DFT results

crystal & space group & case & functional & remark & result \\
\hline
Ruddlesden-Popper Sr$_{3}$Ti$_{2}$O$_{7}$ with 2 Sr replaced by La and 2 Ti replaced by Sc per 2 formula units & - & lowest-energy configuration found, relaxed to zero stress, space group P-1 & r²SCAN+rVV10 & not checked against measurements & theoretical band gap 3.41 eV \\
splitting of an adsorbed SiC species into atomic C and atomic Si, both adsorbed on Mo(110) & - & - & harmonic transition-state theory on RPBE//rev-vdW-DF2 & - & log10 of the forward rate constant in s⁻¹ (200 °C) 9.8; log10 of the forward rate constant in s⁻¹ (300 °C) 10.4; log10 of the forward rate constant in s⁻¹ (400 °C) 10.8; log10 of the backward rate constant in s⁻¹ (300 °C, per site at unit coverages) 8.3 \\
the reaction RuH(PF3)* → Ru(PF3)* + H* on Ru/Si-terminated CsCl-type RuSi(110) & - & - & r²SCAN+rVV10//rev-vdW-DF2 & the same calculation in rev-vdW-DF2 missed its lab check & activation barrier from the adsorbed reactant 0.69 eV \\
a-InGaZnO (In:Ga:Zn = 1:3:6) & - & Zn atom (bonded to 4 O at 1.89 to 2.03 Å) (the lower in coupling of 2 such), defect-free, melt-quenched sample 3 & HSE06 on r²SCAN geometries & such values missed their lab check; a learned potential made the glass & quadrupole coupling C_Q of ⁶⁷Zn -23.3 MHz \\
cubic BN & - & - & r²SCAN & - & on-site force constant of N (in any direction) 38.5 eV/Å² \\
reaction cod* + O* → cyclo[CH2CH2CHCHCH2CHCHCH]* + OH* on Rh(211) & - & cod: 1,5-cyclooctadiene & rev-vdW-DF2 & not checked against measurements & reaction energy (each species adsorbed separately) -0.52 eV \\
non-crystalline In$_{2}$O$_{3}$ & - & O atom (neighbours In at 2.08 Å (which has 5 O), In at 2.21 Å (6 O), In at 2.27 Å (4 O), In at 2.35 Å (6 O); 3.32 Å from the defect) at an O vacancy (charge +1; the missing O was bonded to 3 In; nearest metals In at 2.0 Å, In at 2.1 Å, In at 2.5 Å, In at 3.4 Å and In at 3.7 Å) & r²SCAN & a learned potential made the glass; this form is never the stable one in HSE06 & net s spin on the atom (in its PAW sphere) 0.004 electrons; net p spin on the atom (in its PAW sphere) 0.065 electrons \\
cubic Al & No. 225 & F_Al–N_i pair (with F off-center), 108-site cell, pair separation 3.16 Å, no common host neighbours, F with 3 and N with 3 Al neighbours & r²SCAN & - & change in the relaxation volume on pairing -2.0 Å³; largest displacement of a host atom 0.15 Å; Bader charge of F -1.04 e; shortest F-Al distance 1.94 Å; displacement of F off the lattice site 1.53 Å; Bader charge of N -2.25 e \\
β-Si$_{3}$N$_{4}$(0001) with NH$_{2}$ and NH coverages of 6.0 and 6.0 nm⁻² & - & band of the wag of CH2 bonded to C and N (mixed with the umbrella of CH3 bonded to C; 2 modes per cell) at the reacting site after the step N-H* + Hf(NEtMe)4 → N-Hf(NEtMe)3* + HNEtMe, in-plane cell area of 1.5 nm² & GGA-PBEsol & such values missed their lab check in r2SCAN+rVV10; the product may have lower forms & harmonic wavenumber (intensity-weighted mean) 1332 cm-1 \\
S substitution for Al at the coincidence-lattice interface between Al$_{3}$Sc(111) and O-terminated α-quartz SiO$_{2}$(0001) & - & one solute atom per 0.87 nm², with SiO$_{2}$ strained 1.7% and 1.7% to fit a 3:4 surface-cell match at 30° rotation & RPBE & not checked against measurements; an idealized interface, with no sites tried inside the SiO2; the partner has distorted; a lower structure may exist & segregation energy from a substitutional site in bulk Al3Sc (negative if bound) (most stable site) -2.75 eV \\
amorphous SiO2 with 4.1 OH per nm² & - & reaction O-H* + SiHCl3 → O-SiCl3* + H2 (first ligand exchange), 1.45 nm² cell & r²SCAN+rVV10 & one patch of a glass that a learned potential made; charges from the smooth valence density & Bader charge of the reacting Si atom at the transition state 2.92 e \\
formation of CHOH* and H* from adsorbed CH$_{2}$OH on (010)-oriented ScSi with Sc/Si surface termination (Miller indices for c < a < b) & - & - & r²SCAN+rVV10//rev-vdW-DF2 & the same calculation in rev-vdW-DF2 missed its lab check & activation barrier from the adsorbed reactant 1.83 eV \\
C2H4 adsorbed on Ir(211) & - & - & optB88-vdW//rev-vdW-DF2 & the same calculation in rev-vdW-DF2 missed its lab check & adsorption energy (negative if bound) -1.94 eV; formation energy (against CH4(g) and H2(g)) 0.37 eV \\
gallium zinc oxide (amorphous, 5 Ga per 1 Zn) & - & Ga atom (neighbours O at 1.81, 1.87, 1.91 and 1.94 Å; nearest metal Ga at 3.11 Å; 2.3 Å from the defect) at interstitial H (charge 0; as H on metal; nearest metals Ga at 2.0 Å, Ga at 2.1 Å, Ga at 2.3 Å, Ga at 2.5 Å and Ga at 3.0 Å) & r²SCAN & a learned potential made the glass; this form is never the stable one in HSE06 & net s spin on the atom (in its PAW sphere) -0.004 electrons; net p spin on the atom (in its PAW sphere) -0.006 electrons; net d spin on the atom (in its PAW sphere) 0.001 electrons \\
Be-doped wurtzite ZnO with Be on 8.33% of cation sites & - & (0001) film, in-plane biaxial strain +2%, a single quasi-random Zn$_{44}$Be$_{4}$O$_{48}$ configuration & r²SCAN & not checked against measurements & longitudinal sound speed along c at open circuit 6.31 km/s \\
non-crystalline Ga$_{2}$O$_{3}$ & - & O atom (bonded to 3 Ga; 3.97 Å from the defect) at an O vacancy holding one H (charge +1; as H on metal; the missing O was bonded to 4 Ga; nearest metals Ga at 1.8 Å, Ga at 2.1 Å, Ga at 2.2 Å, Ga at 2.3 Å and Ga at 3.4 Å) & r²SCAN & such values missed their lab check; a learned potential made the glass & quadrupole coupling C_Q of ¹⁷O 5.39 MHz; field-gradient asymmetry η 0.48 \\
bare monoclinic ZrO2(-111) & - & surface O atom (bonded to H and 2 Zr; donating an H bond to O; 0.1 Å above the adsorbate-free surface's top heavy atom) beside reacted H2O (split into OH (on Zr) and H (on O)), coverage 0.75 per nm² & r²SCAN ΔSCF on r²SCAN+rVV10 geometries & its lab check passed, but had no case like this; other products may be lower & core-level O 1s binding energy (from the vacuum level of the adsorbate-free surface, calibrated to one measured line) 536.11 eV; core-level O 1s binding-energy shift (relative to the substrate's own line) 0.96 eV; initial-state part of the O 1s shift (relative to the substrate's own line) -0.01 eV; final-state (screening) part of the O 1s shift (relative to the substrate's own line) 0.97 eV \\
monoclinic YAl$_{3}$N$_{4}$ & No. 8 & Ru on the Y site, ordered phase of the alloy & HSE & less sure for a partly filled d or f shell; a charge may not be stable; the carriers may be the host's own; the host's gap may be too narrow & transition level above valence band (+3/+2) 0.01 eV; transition level below conduction band (+3/+2) 3.73 eV \\
bare Ru(0001) & - & reaction MoO2Cl2 → MoOCl2* + O* at a full inhibitor layer of acetylacetone (enol) (bound by Hacac → C5H7O2* + ½ H2; 2.5 per nm²), 1.57 nm² cell & optB88-vdW//r²SCAN+rVV10 & not checked against measurements; the inhibitors move aside, over an unknown barrier & transition-state energy (relative to the separated reactants) -0.54 eV; activation barrier (from the adsorbed state) 0.46 eV; shift of the transition-state energy by the inhibitor (inhibited less uninhibited surface, each at its best site) 1.93 eV; reaction energy (from the separated reactants to the adsorbed products) -0.92 eV \\
B2 YAl & - & - & PBEsol + Boltzmann transport with electron-phonon scattering & the same calculation in r2SCAN missed its lab check on Hall coefficients for a constant mean free path; the phonons aren't converged & ordinary weak-field Hall coefficient at 295 K (negative if electron-like) -4.47 ×10⁻¹⁰ m³/C; phonon-limited Hall mobility at 295 K 22 cm²/(V s) \\
an isolated pair of neutral Y and La atoms & - & lowest electronic state found, relative to the separate atoms & scalar-relativistic r²SCAN & not checked against measurements; r2SCAN's free La atom has a configuration that isn't the lowest in CCSD(T) & interaction energy (1.8 Å apart) 9.870 eV; interaction energy (2 Å apart) 3.202 eV; interaction energy (2.2 Å apart) -0.027 eV; interaction energy (2.4 Å apart) -1.210 eV \\
bare α-Al2O3(0001) & - & etch step *Al + *OH + HCl(g) → *Al-Cl + H2O(g) (HCl turning OH into H2O; once the site has reacted with 1 HCl), 1.37 nm² cell & transition-state theory on rev-vdW-DF2//r²SCAN+rVV10 & not checked against measurements; a barrierless path may exist; the barrier may be largely the molecule's release from another site; the products lie above the transition state & log10 of the rate of crossing the barrier in s⁻¹ (from the gas at 1 Torr, per free site, 600 °C) 4.0; log10 of the rate constant of crossing the barrier in s⁻¹ (from the adsorbed state, 25 °C) 4.3; log10 of the rate constant of crossing the barrier in s⁻¹ (from the adsorbed state, 250 °C) 7.8; log10 of the rate constant of crossing the barrier in s⁻¹ (from the adsorbed state, 600 °C) 9.6 \\
amorphous In-Zn oxide (In:Zn = 1:3) & - & Zn atom (bonded to 5 O; 3.41 Å from the defect) at an O vacancy holding one H (charge -1; as H on metal; the missing O was bonded to 1 In and 3 Zn; nearest metals Zn at 1.5 Å, Zn at 1.7 Å, Zn at 1.8 Å, Zn at 2.6 Å and Zn at 2.9 Å) & r²SCAN & not checked against measurements; a learned potential made the glass; metals trap two of the electrons, and in HSE06 such forms are almost never as stable as charge +1; without the cell's charged background, about 0.2 eV higher per unit of positive charge; with the core hole its sign may differ & initial-state Zn 1s binding-energy shift (relative to its element's mean in the defect-free film) -0.16 eV; initial-state Zn 1s binding-energy shift (relative to the same atom without the defect) 0.05 eV \\
an adatom of Se on free-standing monolayer InSe & - & - & rev-vdW-DF2 & the same atoms are lower as another defect; not checked against measurements & formation energy when neutral (from solid Se) 1.24 eV; formation energy when neutral (In-rich) 2.13 eV; formation energy when neutral (Se-rich) 1.24 eV \\